Relaxed structures from a DFT study of Be on Ga's site at the threading edge (a-type) dislocation in GaN (P63mc)

They can include metastable forms and reference structures, such as a clean host or a free molecule. Learned potentials proposed many of the starting structures, and made any amorphous part.

The defect in the dipole's cell (BeGa339N340, net moment 1 μB), relaxed in r2SCAN:
680
Lattice="27.1054 0 -0.0001 1.511 27.6512 -0.0001 0 0 10.3674" pbc="T T T"
Ga 19.522 1.55 0
Ga 16.193 1.607 0.001
Ga 12.826 1.76 0.001
Ga 9.432 1.94 0
Ga 4.123 4.732 0
Ga 7.87 4.748 0.001
Ga 17.974 9.809 0.002
Ga 21.074 9.774 0
Ga 14.912 9.946 0.002
Ga 24.164 9.853 -0.001
Ga 11.897 10.13 0.002
Ga 19.519 12.547 0.002
Ga 22.577 12.57 0
Ga 16.499 12.699 0.003
Ga 13.503 12.898 0.002
Ga 10.528 13.123 0.001
Ga 7.514 13.286 -0.001
Ga 18.059 15.434 0.001
Ga 15.083 15.667 0.005
Ga 12.083 15.863 0.005
Ga 2.892 15.974 -0.001
Ga 9.048 16.014 0.003
Ga 5.968 16.055 0.001
Ga 19.654 18.129 0.046
Ga 16.741 18.42 0.009
Ga 13.71 18.604 0.008
Ga 10.629 18.745 0.005
Ga 4.374 18.795 0
Ga 7.507 18.814 0.002
Ga 15.599 21.281 0.005
Ga 12.352 21.442 0.004
Ga 9.123 21.538 0.002
Ga 5.891 21.554 -0.001
Ga 21.031 23.693 0.006
Ga 17.545 23.873 0.013
Ga 24.541 23.911 -0.001
Ga 14.156 24.067 0.005
Ga 10.816 24.22 0.002
Ga 7.509 24.279 0
Ga 19.35 26.485 0.002
Ga 22.719 26.491 0
Ga 15.951 26.648 0.006
Ga 26.139 26.662 0
Ga 2.442 26.838 -0.001
Ga 12.562 26.83 0.003
Ga 9.181 26.985 0
Ga 18.909 21.075 0.082
N 17.978 9.818 1.947
N 21.077 9.782 1.945
N 24.168 9.863 1.943
N 14.908 9.958 1.949
N 11.879 10.144 1.947
N 27.209 10.058 1.941
N 3.034 10.377 1.923
N 8.944 10.417 1.925
N 5.988 10.649 1.9
N 19.525 12.566 1.937
N 22.569 12.591 1.934
N 16.508 12.716 1.944
N 25.577 12.783 1.936
N 13.51 12.917 1.947
N 1.433 13.07 1.934
N 10.534 13.136 1.94
N 4.436 13.294 1.929
N 7.526 13.314 1.931
N 21.026 15.31 1.917
N 18.059 15.453 1.934
N 24.01 15.486 1.925
N 15.087 15.687 1.948
N 26.966 15.788 1.935
N 12.09 15.88 1.947
N 2.881 15.992 1.937
N 9.058 16.031 1.942
N 5.968 16.069 1.94
N 22.451 18.138 1.89
N 16.701 18.438 1.943
N 25.343 18.501 1.929
N 1.272 18.696 1.939
N 4.377 18.8 1.944
N 7.51 18.819 1.947
N 10.627 18.755 1.949
N 23.369 21.154 1.93
N 26.543 21.335 1.944
N 2.664 21.479 1.95
N 19.522 1.527 1.965
N 16.197 1.581 1.967
N 22.858 1.572 1.964
N 12.827 1.735 1.967
N 26.25 1.723 1.963
N 2.561 1.906 1.966
N 9.428 1.918 1.969
N 5.998 2.082 1.974
N 17.883 4.276 1.961
N 21.165 4.263 1.959
N 24.473 4.334 1.96
N 14.59 4.367 1.962
N 0.731 4.493 1.962
N 11.247 4.529 1.965
N 4.169 4.704 1.971
N 7.822 4.721 1.973
N 19.525 7.009 1.954
N 22.734 7.031 1.953
N 16.324 7.074 1.955
N 25.955 7.146 1.953
N 13.123 7.211 1.957
N 2.092 7.361 1.951
N 9.895 7.409 1.954
N 5.211 7.795 1.951
N 6.781 7.804 1.952
N 19.597 18.235 1.967
N 13.694 18.619 1.95
N 18.783 21.015 2.017
N 15.542 21.285 1.957
N 12.336 21.44 1.957
N 5.896 21.547 1.953
N 9.121 21.532 1.956
N 21.041 23.628 1.984
N 17.548 23.835 1.979
N 24.549 23.888 1.964
N 14.152 24.048 1.967
N 27.95 24.074 1.958
N 4.197 24.218 1.959
N 10.816 24.202 1.963
N 7.51 24.263 1.961
N 19.356 26.451 1.973
N 22.714 26.455 1.971
N 15.957 26.615 1.971
N 26.138 26.63 1.964
N 2.442 26.808 1.963
N 12.563 26.804 1.967
N 5.833 26.962 1.966
N 9.185 26.961 1.968
Ga 22.037 19.914 2.488
Ga 17.852 0.664 2.593
Ga 21.193 0.667 2.591
Ga 14.481 0.81 2.594
Ga 24.585 0.819 2.591
Ga 0.888 0.996 2.592
Ga 11.092 0.994 2.595
Ga 4.31 1.166 2.59
Ga 7.685 1.166 2.591
Ga 16.22 3.432 2.593
Ga 19.521 3.377 2.592
Ga 22.831 3.42 2.591
Ga 12.887 3.579 2.593
Ga 26.186 3.562 2.591
Ga 2.484 3.748 2.595
Ga 9.503 3.763 2.597
Ga 5.998 3.961 2.597
Ga 17.909 6.121 2.593
Ga 21.136 6.106 2.592
Ga 14.688 6.213 2.593
Ga 24.374 6.176 2.59
Ga 0.529 6.331 2.589
Ga 11.452 6.373 2.591
Ga 3.819 6.529 2.591
Ga 8.177 6.549 2.593
Ga 19.52 8.849 2.594
Ga 16.403 8.916 2.596
Ga 22.649 8.87 2.593
Ga 25.756 8.983 2.593
Ga 13.326 9.057 2.596
Ga 1.699 9.188 2.594
Ga 10.293 9.244 2.597
Ga 4.61 9.553 2.588
Ga 7.378 9.568 2.589
Ga 21.056 11.611 2.592
Ga 17.979 11.651 2.595
Ga 24.127 11.696 2.591
Ga 14.949 11.804 2.595
Ga 27.147 11.9 2.589
Ga 11.948 11.997 2.594
Ga 3.005 12.199 2.59
Ga 8.973 12.239 2.592
Ga 5.987 12.406 2.591
Ga 19.51 14.381 2.592
Ga 22.564 14.409 2.586
Ga 16.509 14.553 2.594
Ga 25.572 14.615 2.585
Ga 13.528 14.766 2.595
Ga 1.431 14.902 2.588
Ga 10.531 14.969 2.594
Ga 4.443 15.099 2.592
Ga 7.506 15.119 2.594
Ga 21.005 17.105 2.578
Ga 18.084 17.276 2.586
Ga 23.989 17.302 2.577
Ga 15.142 17.533 2.598
Ga 26.921 17.623 2.585
Ga 12.122 17.719 2.595
Ga 2.852 17.815 2.59
Ga 5.949 17.891 2.592
Ga 9.054 17.855 2.594
Be 19.717 19.778 2.642
Ga 17.053 20.254 2.586
Ga 25.031 20.312 2.574
Ga 13.89 20.449 2.59
Ga 28.2 20.518 2.582
Ga 4.3 20.627 2.587
Ga 7.506 20.648 2.59
Ga 10.704 20.585 2.591
Ga 19.2 22.832 2.61
Ga 22.89 22.935 2.588
Ga 15.783 23.105 2.594
Ga 26.309 23.153 2.583
Ga 2.558 23.308 2.586
Ga 12.445 23.271 2.592
Ga 5.865 23.38 2.589
Ga 9.15 23.367 2.591
Ga 21.031 25.534 2.592
Ga 17.618 25.683 2.594
Ga 24.469 25.724 2.589
Ga 14.217 25.883 2.595
Ga 27.883 25.907 2.589
Ga 10.844 26.044 2.592
Ga 4.168 26.058 2.589
Ga 7.509 26.106 2.59
N 20.186 19.842 4.389
N 17.913 6.125 4.546
N 21.129 6.112 4.545
N 14.712 6.213 4.546
N 24.349 6.18 4.543
N 0.448 6.322 4.539
N 11.536 6.36 4.543
N 3.562 6.488 4.52
N 8.439 6.507 4.523
N 19.516 8.842 4.539
N 16.404 8.905 4.54
N 22.643 8.863 4.537
N 13.343 9.04 4.539
N 25.74 8.97 4.534
N 1.661 9.167 4.53
N 10.334 9.22 4.534
N 4.538 9.538 4.501
N 7.453 9.553 4.502
N 17.968 11.631 4.534
N 21.055 11.595 4.531
N 24.137 11.676 4.529
N 14.94 11.782 4.537
N 27.154 11.884 4.53
N 11.943 11.976 4.538
N 3.001 12.193 4.521
N 8.979 12.232 4.525
N 5.988 12.37 4.511
N 19.497 14.35 4.524
N 22.581 14.374 4.517
N 16.495 14.528 4.533
N 25.583 14.602 4.523
N 13.518 14.745 4.54
N 1.439 14.891 4.527
N 10.523 14.957 4.535
N 4.45 15.083 4.527
N 7.499 15.103 4.529
N 21.027 17.013 4.491
N 18.075 17.241 4.516
N 23.975 17.296 4.504
N 15.149 17.516 4.544
N 26.909 17.613 4.528
N 12.122 17.707 4.542
N 2.849 17.807 4.533
N 9.049 17.847 4.539
N 5.946 17.885 4.536
N 21.773 19.872 4.46
N 17.132 20.244 4.549
N 24.912 20.305 4.53
N 28.165 20.521 4.54
N 4.288 20.633 4.543
N 10.708 20.587 4.548
N 7.503 20.653 4.546
N 2.552 23.327 4.55
N 17.849 0.691 4.56
N 21.197 0.695 4.559
N 14.477 0.84 4.558
N 24.585 0.849 4.555
N 0.887 1.026 4.556
N 11.091 1.021 4.56
N 4.314 1.2 4.561
N 7.679 1.198 4.563
N 16.22 3.449 4.554
N 19.521 3.393 4.553
N 22.83 3.44 4.552
N 12.893 3.596 4.555
N 26.178 3.582 4.552
N 2.471 3.763 4.559
N 9.516 3.774 4.562
N 5.998 4.022 4.573
N 13.913 20.449 4.552
N 19.22 22.929 4.578
N 22.853 22.96 4.56
N 15.794 23.123 4.565
N 26.292 23.169 4.551
N 12.446 23.288 4.557
N 5.862 23.397 4.55
N 9.148 23.382 4.553
N 21.034 25.573 4.569
N 17.612 25.726 4.563
N 24.466 25.752 4.556
N 14.215 25.911 4.56
N 27.881 25.936 4.554
N 4.17 26.087 4.555
N 7.508 26.129 4.556
N 10.839 26.071 4.559
Ga 4.885 7.713 5.085
Ga 7.112 7.727 5.087
Ga 16.192 1.607 5.184
Ga 19.522 1.55 5.183
Ga 22.86 1.6 5.182
Ga 12.826 1.761 5.184
Ga 26.248 1.751 5.182
Ga 2.556 1.931 5.182
Ga 9.432 1.94 5.184
Ga 5.998 2.116 5.18
Ga 17.883 4.29 5.182
Ga 21.163 4.279 5.181
Ga 14.595 4.381 5.181
Ga 24.466 4.352 5.179
Ga 0.711 4.507 5.176
Ga 11.267 4.54 5.178
Ga 4.123 4.732 5.183
Ga 7.87 4.748 5.185
Ga 19.523 7.013 5.182
Ga 22.72 7.035 5.18
Ga 16.335 7.074 5.182
Ga 25.911 7.146 5.178
Ga 13.169 7.208 5.18
Ga 1.946 7.352 5.178
Ga 10.045 7.397 5.18
Ga 17.974 9.808 5.186
Ga 21.074 9.774 5.184
Ga 14.912 9.945 5.185
Ga 24.164 9.853 5.183
Ga 27.193 10.047 5.182
Ga 11.896 10.129 5.185
Ga 3.012 10.376 5.177
Ga 8.969 10.414 5.179
Ga 5.99 10.573 5.167
Ga 19.518 12.545 5.186
Ga 22.577 12.569 5.183
Ga 16.497 12.696 5.186
Ga 25.585 12.77 5.179
Ga 13.502 12.897 5.186
Ga 1.441 13.059 5.179
Ga 10.527 13.123 5.185
Ga 4.45 13.266 5.181
Ga 7.514 13.286 5.183
Ga 21.033 15.261 5.185
Ga 18.052 15.427 5.188
Ga 24.01 15.472 5.176
Ga 15.08 15.665 5.188
Ga 26.974 15.771 5.178
Ga 12.082 15.863 5.188
Ga 2.891 15.975 5.182
Ga 9.047 16.014 5.187
Ga 5.967 16.055 5.184
Ga 19.635 18.106 5.159
Ga 22.397 18.119 5.164
Ga 16.733 18.417 5.196
Ga 25.314 18.481 5.178
Ga 13.705 18.605 5.191
Ga 1.261 18.684 5.182
Ga 10.626 18.745 5.189
Ga 4.372 18.795 5.184
Ga 7.506 18.814 5.186
Ga 18.856 21.091 5.16
Ga 23.189 21.135 5.16
Ga 15.586 21.279 5.189
Ga 26.485 21.332 5.174
Ga 12.347 21.443 5.186
Ga 2.646 21.486 5.179
Ga 9.121 21.538 5.185
Ga 5.89 21.554 5.182
Ga 21.026 23.696 5.196
Ga 17.542 23.883 5.197
Ga 24.54 23.912 5.186
Ga 14.154 24.069 5.188
Ga 27.944 24.097 5.181
Ga 4.196 24.239 5.181
Ga 10.815 24.221 5.185
Ga 7.509 24.28 5.183
Ga 19.348 26.487 5.186
Ga 22.719 26.491 5.183
Ga 15.95 26.65 5.187
Ga 26.138 26.662 5.183
Ga 2.442 26.838 5.183
Ga 12.561 26.83 5.186
Ga 5.836 26.988 5.182
Ga 9.18 26.986 5.183
N 19.523 1.529 7.148
N 22.858 1.573 7.148
N 26.251 1.724 7.147
N 2.561 1.907 7.15
N 17.883 4.277 7.144
N 21.166 4.263 7.143
N 24.474 4.334 7.143
N 14.589 4.368 7.146
N 0.731 4.493 7.146
N 11.246 4.53 7.149
N 19.525 7.009 7.138
N 22.734 7.031 7.137
N 16.324 7.074 7.139
N 25.955 7.145 7.137
N 13.123 7.211 7.141
N 2.093 7.36 7.135
N 9.894 7.41 7.138
N 5.212 7.795 7.134
N 6.781 7.804 7.136
N 17.978 9.817 7.131
N 21.077 9.781 7.128
N 24.169 9.861 7.127
N 14.907 9.956 7.133
N 11.879 10.144 7.13
N 27.21 10.056 7.124
N 3.035 10.377 7.106
N 8.944 10.417 7.109
N 5.988 10.649 7.084
N 19.526 12.563 7.121
N 22.571 12.586 7.118
N 16.504 12.709 7.128
N 25.579 12.779 7.119
N 13.509 12.916 7.131
N 1.434 13.069 7.118
N 10.533 13.135 7.124
N 4.437 13.294 7.112
N 7.526 13.314 7.114
N 21.034 15.301 7.105
N 18.049 15.438 7.122
N 24.018 15.476 7.107
N 15.084 15.686 7.131
N 26.97 15.785 7.119
N 12.089 15.88 7.13
N 2.883 15.991 7.121
N 9.058 16.031 7.126
N 5.968 16.069 7.123
N 19.573 18.121 7.074
N 22.481 18.133 7.076
N 16.697 18.443 7.136
N 25.358 18.501 7.114
N 13.688 18.62 7.134
N 1.28 18.696 7.122
N 4.38 18.8 7.127
N 7.51 18.819 7.131
N 10.625 18.756 7.133
N 18.597 21.148 7.098
N 23.459 21.176 7.089
N 15.503 21.294 7.142
N 26.572 21.341 7.125
N 12.323 21.443 7.14
N 2.674 21.481 7.132
N 5.898 21.548 7.136
N 9.117 21.533 7.139
N 24.556 23.898 7.149
N 14.144 24.055 7.15
N 27.954 24.078 7.142
N 4.198 24.219 7.143
N 10.814 24.205 7.147
N 7.509 24.264 7.145
N 26.14 26.634 7.148
N 2.443 26.81 7.146
N 5.833 26.963 7.15
N 16.196 1.584 7.151
N 12.824 1.74 7.15
N 9.426 1.919 7.152
N 5.997 2.082 7.158
N 4.169 4.705 7.155
N 7.821 4.722 7.157
N 21.033 23.635 7.172
N 17.524 23.875 7.164
N 19.354 26.457 7.157
N 22.715 26.459 7.154
N 15.949 26.628 7.153
N 12.561 26.808 7.15
N 9.184 26.962 7.151
Ga 19.913 19.935 7.682
Ga 22.14 19.956 7.661
Ga 17.853 0.669 7.777
Ga 21.193 0.67 7.775
Ga 14.477 0.818 7.779
Ga 24.586 0.821 7.775
Ga 0.889 0.997 7.776
Ga 11.09 0.997 7.779
Ga 4.31 1.167 7.774
Ga 7.684 1.167 7.775
Ga 16.219 3.434 7.776
Ga 19.522 3.378 7.776
Ga 22.832 3.421 7.775
Ga 12.885 3.582 7.777
Ga 26.186 3.563 7.775
Ga 2.484 3.748 7.779
Ga 9.503 3.764 7.781
Ga 5.997 3.962 7.78
Ga 17.909 6.121 7.776
Ga 21.136 6.106 7.775
Ga 14.687 6.214 7.776
Ga 24.374 6.176 7.774
Ga 0.529 6.331 7.773
Ga 11.452 6.373 7.775
Ga 3.819 6.529 7.775
Ga 8.176 6.55 7.777
Ga 19.52 8.848 7.778
Ga 16.402 8.916 7.78
Ga 22.65 8.869 7.777
Ga 25.756 8.982 7.777
Ga 13.325 9.056 7.78
Ga 1.699 9.187 7.778
Ga 10.292 9.244 7.781
Ga 4.61 9.552 7.772
Ga 7.378 9.568 7.773
Ga 17.979 11.65 7.779
Ga 21.056 11.61 7.776
Ga 24.129 11.693 7.774
Ga 14.947 11.8 7.78
Ga 27.15 11.898 7.773
Ga 11.947 11.996 7.778
Ga 3.006 12.198 7.773
Ga 8.973 12.239 7.776
Ga 5.987 12.406 7.774
Ga 19.511 14.38 7.776
Ga 22.571 14.402 7.771
Ga 16.502 14.543 7.779
Ga 25.578 14.609 7.768
Ga 13.526 14.765 7.778
Ga 1.434 14.9 7.772
Ga 10.53 14.968 7.778
Ga 4.444 15.098 7.776
Ga 7.506 15.119 7.777
Ga 21.026 17.1 7.756
Ga 18.068 17.257 7.781
Ga 24.007 17.292 7.756
Ga 15.135 17.532 7.78
Ga 26.931 17.621 7.769
Ga 12.119 17.717 7.779
Ga 2.857 17.814 7.773
Ga 5.951 17.89 7.775
Ga 9.054 17.855 7.778
Ga 17 20.265 7.786
Ga 25.072 20.316 7.761
Ga 13.869 20.451 7.777
Ga 28.216 20.519 7.766
Ga 4.304 20.627 7.771
Ga 7.505 20.648 7.774
Ga 10.698 20.586 7.775
Ga 19.164 22.891 7.791
Ga 22.902 22.931 7.768
Ga 15.771 23.114 7.776
Ga 26.314 23.156 7.764
Ga 2.56 23.309 7.769
Ga 12.44 23.274 7.775
Ga 5.865 23.381 7.772
Ga 9.148 23.368 7.774
Ga 21.033 25.541 7.775
Ga 17.607 25.708 7.782
Ga 24.472 25.729 7.774
Ga 14.213 25.889 7.779
Ga 27.885 25.909 7.773
Ga 10.842 26.046 7.776
Ga 4.168 26.059 7.773
Ga 7.509 26.107 7.774
N 17.849 0.691 9.745
N 21.197 0.695 9.743
N 14.478 0.839 9.743
N 24.585 0.849 9.739
N 0.887 1.026 9.74
N 11.091 1.02 9.744
N 4.314 1.2 9.745
N 7.679 1.198 9.746
N 16.22 3.449 9.738
N 19.521 3.393 9.737
N 22.83 3.44 9.736
N 12.893 3.595 9.739
N 26.178 3.582 9.736
N 2.471 3.763 9.743
N 9.516 3.774 9.746
N 17.913 6.125 9.73
N 21.129 6.112 9.729
N 14.712 6.213 9.729
N 24.349 6.18 9.727
N 0.448 6.322 9.723
N 11.536 6.36 9.726
N 3.562 6.488 9.704
N 8.439 6.507 9.707
N 19.516 8.842 9.723
N 16.404 8.905 9.723
N 22.643 8.863 9.72
N 13.343 9.04 9.723
N 25.74 8.97 9.718
N 1.661 9.167 9.714
N 10.334 9.22 9.718
N 4.538 9.537 9.684
N 7.454 9.553 9.686
N 17.969 11.633 9.718
N 21.055 11.596 9.715
N 24.137 11.677 9.713
N 14.941 11.784 9.722
N 27.155 11.883 9.714
N 11.944 11.976 9.722
N 3.002 12.193 9.705
N 8.979 12.233 9.709
N 5.988 12.37 9.695
N 19.499 14.351 9.706
N 22.583 14.375 9.702
N 16.499 14.532 9.718
N 25.586 14.599 9.707
N 13.52 14.746 9.723
N 1.44 14.89 9.711
N 10.524 14.957 9.719
N 4.451 15.083 9.71
N 7.5 15.103 9.713
N 21.02 17.026 9.678
N 18.104 17.26 9.714
N 23.986 17.289 9.686
N 15.156 17.517 9.725
N 26.914 17.613 9.712
N 12.125 17.707 9.727
N 2.851 17.806 9.717
N 9.051 17.847 9.723
N 5.947 17.884 9.72
N 20.261 19.858 9.706
N 21.823 19.868 9.708
N 24.923 20.308 9.721
N 13.92 20.448 9.739
N 28.17 20.521 9.726
N 4.29 20.633 9.728
N 10.711 20.587 9.733
N 7.504 20.653 9.73
N 22.86 22.956 9.74
N 15.794 23.123 9.746
N 26.295 23.169 9.734
N 2.553 23.327 9.733
N 12.447 23.288 9.741
N 5.863 23.397 9.734
N 9.149 23.382 9.737
N 24.467 25.753 9.742
N 14.216 25.91 9.744
N 27.882 25.936 9.738
N 4.17 26.087 9.739
N 7.508 26.129 9.739
N 10.839 26.071 9.743
N 5.998 4.022 9.757
N 17.164 20.253 9.75
N 19.222 22.908 9.77
N 21.034 25.573 9.752
N 17.614 25.723 9.751
Ga 4.885 7.713 10.269
Ga 7.112 7.727 10.271
Ga 22.412 18.112 10.343
Ga 22.86 1.6 10.366
Ga 26.248 1.751 10.366
Ga 2.556 1.931 10.366
Ga 5.998 2.116 10.364
Ga 17.883 4.29 10.366
Ga 21.163 4.279 10.365
Ga 14.595 4.381 10.365
Ga 24.466 4.352 10.363
Ga 0.711 4.507 10.36
Ga 11.267 4.539 10.362
Ga 19.523 7.013 10.366
Ga 22.72 7.035 10.364
Ga 16.335 7.074 10.366
Ga 25.911 7.146 10.362
Ga 13.169 7.208 10.364
Ga 1.946 7.351 10.362
Ga 10.045 7.397 10.364
Ga 27.193 10.047 10.366
Ga 3.012 10.375 10.361
Ga 8.97 10.414 10.363
Ga 5.99 10.573 10.351
Ga 25.586 12.768 10.364
Ga 1.442 13.059 10.363
Ga 4.451 13.266 10.365
Ga 21.033 15.267 10.363
Ga 24.014 15.469 10.36
Ga 26.975 15.77 10.362
Ga 25.318 18.481 10.361
Ga 1.263 18.684 10.366
Ga 23.195 21.134 10.358
Ga 26.489 21.333 10.359
Ga 2.648 21.486 10.364
Ga 27.945 24.098 10.364
Ga 4.196 24.239 10.365
Ga 5.837 26.988 10.366
